HfPt$_2$S$_2$Se$_4$ (Cm, #8) was studied in DD-RSH-CAM, where its calculated smallest direct gap equals 1.449 eV. BeSO$_4$ (I$\bar{4}$, #82) was studied in PBE0@PBE, where its calculated smallest direct gap equals 10.00 eV. Within HSE03, Au$_2$SnS$_2$Se (Cmc2$_1$, #36) is found to have a calculated smallest direct gap of 2.068 eV. beta-NaS (P63/mmc) was studied in PBE0@PBE, where its calculated smallest direct gap equals 3.084 eV. Within HSE06, marcasite-type FeSe$_2$ (at 4 GPa) is found to have a calculated smallest direct gap of 2.221 eV. ScCoH$_6$ (R$\bar{3}$m, #166) was studied in GAM, where its calculated smallest direct gap equals 0.753 eV. Within GW (G0W0 from HSE06), BaSe (R3m, #160) is found to have a calculated smallest direct gap of 3.922 eV. In experiments on BaSe (NaCl structure, Fm-3m), the smallest direct gap is 3.66 eV (2 K, at X). CsSnFBr$_2$ (P2$_1$/m, #11) (at 1.5 GPa) was studied in HSE03+SOC, where its calculated smallest direct gap equals 3.398 eV. Within HSE06, Mg2CdP2 (P3m1) (on the lattice of Mg2ZnP2) is found to have a calculated smallest direct gap of 2.158 eV. Within r2SCAN, CdHg$_3$Te$_4$ (I$\bar{4}$2m, #121) (+6.75% shear strain between [001] and [110]) (remark: doubtful: the gap is so narrow that the bands may be crossed or inverted) is found to have a calculated smallest direct gap of 0.122 eV. MgInBr2Cl (P4/mmm) (+2% uniaxial strain along [110]) was studied in HSE06, where its calculated smallest direct gap equals 3.545 eV, its energy relative to the unstrained cell equals 1.269 meV/atom and its uniaxial stress, positive in tension equals 0.717 GPa. Within PBEsol, Cs$_2$Ga$_2$BrCl$_5$ (P1, #1) (-1% biaxial strain in the (001) plane) is found to have a calculated smallest direct gap of 3.535 eV. CaSe2 (C2/c) was studied in DD-r2SCANH+SOC, where its calculated smallest direct gap equals 1.333 eV. Within PBEsol, InGa$_5$P$_6$ (P31m, #157) (on the lattice of InGa5As6) is found to have a calculated smallest direct gap of 0.630 eV. Within HSE06, MgCd$_3$SeTe$_3$ (P3m1, #156) is found to have a calculated smallest direct gap of 1.411 eV. Within TPSSh, macedonite (PbTiO$_3$) is found to have a calculated smallest direct gap of 3.625 eV. Within HSE06, SnCdS$_2$ (Pm, #6) (on the lattice of SnGeS2) is found to have a calculated smallest direct gap of 1.282 eV. Within HISS, MgHg$_4$Se$_2$Te$_3$ (R3m, #160) is found to have a calculated smallest direct gap of 0.186 eV. HfS$_2$ (R$\bar{3}$m, #166) was studied in HISS, where its calculated smallest direct gap equals 3.340 eV. La$_2$Ti$_2$O$_7$ (C2/m, #12) was studied in GW (G0W0 from r2SCAN), where its calculated smallest direct gap equals 6.168 eV. In experiments on La2Ti2O7 (P21), the optical gap is 4.0 eV. Mg$_2$GeO$_4$ (Imma, #74) (on the lattice of Mg2ZrO4) was studied in HISS+SOC, where its calculated smallest direct gap equals 4.997 eV. Measurements on Mg2GeO4 (spinel, Fd-3m) find an optical gap of 5.1 eV (film, spectroscopic ellipsometry). Within DD-r2SCANH, Cd$_4$SrO$_5$ (I4/m, #87) is found to have a calculated smallest direct gap of 2.819 eV. Y$_3$Sc$_2$GaN$_6$ (P4/mmm, #123) (on the lattice of Y3Sc2InN6) was studied in HSE06, where its calculated smallest direct gap equals 1.238 eV. MgAl2Se4 (Cccm) was studied in SOGGA11-X, where its calculated smallest direct gap equals 4.115 eV. Cd5PbSSe5 (R3) was studied in HSE06, where its calculated smallest direct gap equals 1.883 eV. CaSnSeTe (Pmm2, #25) (on the lattice of SrSnSeTe) was studied in HSEsol, where its calculated smallest direct gap equals 0.951 eV. rutile SnO2 (P42/mnm) (+3.6% uniaxial strain along [001], other dimensions held) was studied in QSGW, where its calculated smallest direct gap equals 3.280 eV. Measurements on unstrained SnO2 (rutile, P42/mnm) find a band gap of 3.54 eV (298 K, direct). Within PBEsol, SrCuBiSe$_3$ (P2$_1$/m, #11) is found to have a calculated smallest direct gap of 0.664 eV. BaCu$_2$O$_2$ (I4$_1$/amd, #141) (+4.5% shear strain between [100] and [001]) was studied in sX-LDA, where its calculated smallest direct gap equals 2.962 eV. Ba$_3$SrTaNbSe$_9$ (P3m1, #156) was studied in HSEsol, where its calculated smallest direct gap equals 0.683 eV. Hf$_2$N$_2$Te (Immm, #71) was studied in LDA, where its calculated smallest direct gap equals 0.613 eV. Within HSE06, Ti$_2$Se$_3$ (R$\bar{3}$c, #167) (remark: doubtful) is found to have a calculated smallest direct gap of 0.916 eV.